{"compound": "4H-SiC", "space_group": "P63mc", "system": "Cl on C's site next to a vacancy of C", "method": "r2SCAN", "remark": "Cl_C–v_C(+5) may not be converged; Cl_C–v_C(+4) may not be converged", "trap level Et − Ev (5+/4+) [eV]": -0.39}
{"compound": "Aurivillius-phase SrBi2Ta2O9", "space_group": "No. 36", "system": "Bi vacancy defect", "method": "HSE06", "remark": "further charges may be stable", "trap level Et − Ev (3+/2+) [eV]": 0.02, "trap depth Ec − Et (3+/2+) [eV]": 3.75, "trap level Et − Ev (2+/+) [eV]": 1.05, "trap depth Ec − Et (2+/+) [eV]": 2.72, "trap level Et − Ev (+/3−) [eV]": 1.49, "trap depth Ec − Et (+/3−) [eV]": 2.28}
{"compound": "CdZn4O5", "space_group": "I-4m2", "system": "interstitial Zn", "method": "HSE06", "remark": "further charges may be stable", "trap level Et − Ev (2+/+) [eV]": 1.80, "trap depth Ec − Et (2+/+) [eV]": 0.09, "trap level Et − Ev (+/0) [eV]": 1.86, "trap depth Ec − Et (+/0) [eV]": 0.02}
{"compound": "tetragonal ordered BeTe0.6Se0.4", "space_group": "No. 119", "system": "interstitial Be", "method": "r²SCAN with HSE06 band edges", "remark": "further charges may be stable", "trap level Et − Ev (2+/+) [eV]": 1.30, "trap depth Ec − Et (2+/+) [eV]": 1.35, "trap level Et − Ev (+/0) [eV]": 2.07, "trap depth Ec − Et (+/0) [eV]": 0.58}
{"compound": "LaNbO4", "space_group": "I41/a", "system": "V on Nb's site", "method": "HSE06", "trap level Et − Ev (2+/0) [eV]": 0.76, "trap depth Ec − Et (2+/0) [eV]": 5.02, "trap level Et − Ev (0/−) [eV]": 3.80, "trap depth Ec − Et (0/−) [eV]": 1.97, "trap level Et − Ev (−/2−) [eV]": 4.34, "trap depth Ec − Et (−/2−) [eV]": 1.44}
{"compound": "cubic Dy2O3", "system": "Cr in an interstitial position", "method": "HSE06", "remark": "further charges may be stable; 4f levels left out", "trap level Et − Ev (+/0) [eV]": 4.71, "trap depth Ec − Et (+/0) [eV]": 0.78}
{"compound": "orthorhombic ordered Mg0.5Cd0.5Te", "space_group": "No. 31", "system": "interstitial Cd", "method": "HSE06", "remark": "further charges may be stable", "trap level Et − Ev (2+/+) [eV]": 0.95, "trap depth Ec − Et (2+/+) [eV]": 1.40, "trap level Et − Ev (+/0) [eV]": 1.40, "trap depth Ec − Et (+/0) [eV]": 0.95}
{"compound": "orthorhombic La3InO6", "space_group": "No. 36", "system": "O vacancy defect, site 8b at 0.16 0.01 0.27", "method": "DD-RSH-CAM", "remark": "further charges may be stable", "trap level Et − Ev (2+/+) [eV]": 4.32, "trap depth Ec − Et (2+/+) [eV]": 1.12, "trap level Et − Ev (+/0) [eV]": 4.61, "trap depth Ec − Et (+/0) [eV]": 0.82}